Calculated properties

Compound & Symmetry & Functional & Remark & Result \\
\hline
BiSc2Tm & Cmcm, #63 & r²SCAN & 4f moments left out; the magnetic order is undecided & net magnetic moment 0.37 μB/atom \\
tetragonal zircon VBiO4 & I41/amd, #141 & DD-RSH-CAM with spin-orbit coupling & - & theoretical excess of the least direct gap over the band gap by DD-RSH-CAM 0.00 eV \\